DFT results

TaOCl₂Br (No. 12), neutral Ta vacancy, cell size N_atoms = 30 by DFT (LDA) (remark: doubtful: the moment doesn't fit the electron count, so bands are partly filled on this k-mesh) -> total magnetization of the cell 0.840 μB, max. atomic spin moment ms 0.139 μB
scheelite-type ZrSiO₄, H incorporated on the O sublattice, 1 of 16 replaced by DFT (PBEsol) -> total magnetization of the cell 1 μB, max. atomic spin moment ms 0.218 μB
VTiO₄ (No. 11), P incorporated on the O sublattice (site 4 of 4), 1 of 16 replaced by DFT (PBEsol) -> total magnetization of the cell 3 μB, max. atomic spin moment ms 0.709 μB
MnCs₃H₅ (No. 140), Ba incorporated on the Cs sublattice (8-fold site), 1 of 12 replaced by DFT (LDA) -> total magnetization of the cell 19 μB, max. atomic spin moment ms 3.933 μB
AlGa₂N₃ (No. 6), neutral Ga vacancy (site 1 of 4), cell size N_atoms = 48 by DFT (PBEsol) -> total magnetization of the cell 3 μB, max. atomic spin moment ms 0.505 μB
Zr₄Sr₄O₁₁ (No. 1), neutral Sr vacancy (site 1 of 4), cell size N_atoms = 38 by r²SCAN+D3(BJ) -> total magnetization of the cell 2 μB, max. atomic spin moment ms 0.052 μB
rock-salt SnSe (No. 225), Co incorporated on the Sn sublattice, 6.25% Co doping by AK13 (remark: doubtful: the moment doesn't fit the electron count, so bands are partly filled on this k-mesh) -> total magnetization of the cell 2.477 μB, max. atomic spin moment ms 2.056 μB
HfTi3O8 (Cm), Sb substituting for Ti (site 2 of 3), 1 in 9 by DFT (PBEsol) -> total magnetization of the cell 0.997 μB, max. atomic spin moment ms 0.081 μB
CdGa2Se2Te2 (P1), Ge substituting for Ga (site 1 of 2), 1 in 10 by r²SCAN+D3(BJ)-ATM -> total magnetization of the cell 1 μB, max. atomic spin moment ms 0.140 μB
wurtz-stannite HgCu₂SiSe₄, Fe incorporated on the Cu sublattice, 1 of 8 replaced by r²SCAN+rVV10 -> total magnetization of the cell 3.074 μB, max. atomic spin moment ms 2.887 μB
zinc-blende AlAs (F-43m), Sn substituting for Al, 12.5% Sn by DFT (LDA) (remark: doubtful) -> total magnetization of the cell 0.000 μB, max. atomic spin moment ms 0.000 μB
SnTlCl₃ (No. 2), Bi incorporated on the Sn sublattice, 1 of 6 replaced by r²SCAN+rVV10 -> total magnetization of the cell 0.999 μB, max. atomic spin moment ms 0.409 μB
Cd2SPo (I-42d), Bi substituting for Po, 1 in 8 by TPSS (remark: doubtful: the moment doesn't fit the electron count, so bands are partly filled on this k-mesh) -> total magnetization of the cell 0.774 μB, max. atomic spin moment ms 0.273 μB
CaPb2O2Cl2, Sb substituting for Pb in a sheet, 1 in 10 by DFT (r2SCAN) -> total magnetization of the cell 1 μB, max. atomic spin moment ms 0.134 μB
RhCsSe₂ (No. 164), neutral Cs vacancy, cell size N_atoms = 36 by DFT (PBEsol) (remark: doubtful: the moment doesn't fit the electron count, so bands are partly filled on this k-mesh) -> total magnetization of the cell 0.515 μB, max. atomic spin moment ms 0.029 μB
Co₂BiF₉ (No. 150), Cl incorporated on the F sublattice (next to 1 Co), 1 of 27 replaced by hybrid DFT (HSE06) (remark: not the ground state) -> total magnetization of the cell 24 μB, max. atomic spin moment ms 3.307 μB
chalcopyrite MgGeP₂, Ni incorporated on the Ge sublattice, 1 of 8 replaced by DFT (r2SCAN) -> total magnetization of the cell 1.997 μB, max. atomic spin moment ms 0.801 μB
Al₈N₇P (No. 8), neutral N vacancy (site 6 of 7), cell size N_atoms = 32 by r²SCAN+D4 -> total magnetization of the cell 1 μB, max. atomic spin moment ms 0.063 μB
monoclinic TaLaO₄ (No. 14), Eu incorporated on the La sublattice, 1 of 4 replaced by DFT (r2SCAN) -> total magnetization of the cell 6 μB, max. atomic spin moment ms 5.963 μB
Mo₃WS₂Te₆ (No. 8), neutral Te vacancy (site 5 of 6), cell size N_atoms = 24 by rVV10 (remark: doubtful) -> total magnetization of the cell 0.222 μB, max. atomic spin moment ms 0.086 μB
CaB₂GeO₆ (No. 148), In incorporated on the Ge sublattice, 1 of 4 replaced by HLE16 -> total magnetization of the cell 1.001 μB, max. atomic spin moment ms 0.087 μB
Mn3N2 (I4/mmm), Se substituting for N, 1 in 16 by hybrid DFT (HSE06) -> total magnetization of the cell 2.326 μB
chalcopyrite AlAgTe₂, W incorporated on the Al sublattice, 1 of 8 replaced by TM -> total magnetization of the cell 1 μB, max. atomic spin moment ms 0.664 μB
SnCaO₃ (No. 148), Mo incorporated on the Ca sublattice, 1 of 8 replaced by DFT (LDA) (remark: doubtful: the run may have ended in a false, metastable or unconverged electronic or spin state) -> total magnetization of the cell 0.000 μB, max. atomic spin moment ms 0.000 μB
FeSi-type RuSi, Co incorporated on the Ru sublattice, 1 of 16 replaced by DFT (PBEsol) -> total magnetization of the cell 0.995 μB, max. atomic spin moment ms 0.553 μB
MnI₂O₆ (No. 4), N incorporated on the O sublattice (site 6 of 6), 8.33% N doping by HLE17 (remark: not the ground state) -> total magnetization of the cell 9 μB, max. atomic spin moment ms 4.606 μB
KCsS (No. 129), neutral K vacancy, cell size N_atoms = 24 by r²SCAN+D3(BJ)-ATM -> total magnetization of the cell 1 μB, max. atomic spin moment ms 0.161 μB
Zn₃Cd₂Mg₃S₈ (No. 6), Ga incorporated on the Mg sublattice (site 3 of 3), 1 of 6 replaced by DFT (PBEsol) (remark: doubtful: the moment doesn't fit the electron count, so bands are partly filled on this k-mesh) -> total magnetization of the cell 0.556 μB, max. atomic spin moment ms 0.125 μB
Al₂Ga₆As₇Sb (No. 25), neutral As vacancy (site 2 of 4), cell size N_atoms = 32 by DD-PBE0 (remark: doubtful) -> total magnetization of the cell 0.000 μB, max. atomic spin moment ms 0.000 μB
KMg4Bi3 (P4/mmm), neutral Bi vacancy (4-fold site), 32-atom cell by DFT (r2SCAN) -> total magnetization of the cell 1 μB, max. atomic spin moment ms 0.086 μB
cinnabar-type HgTe, Co incorporated on the Hg sublattice, 1 of 12 replaced by DFT (PBEsol) (remark: doubtful: the moment doesn't fit the electron count, so bands are partly filled on this k-mesh) -> total magnetization of the cell 2.841 μB, max. atomic spin moment ms 1.851 μB
Ta₂Ca₂O₇ (No. 227), P incorporated on the O sublattice (next to 2 Ta), 1 of 28 replaced by r²SCAN+D3(BJ)-ATM -> total magnetization of the cell 1 μB, max. atomic spin moment ms 0.453 μB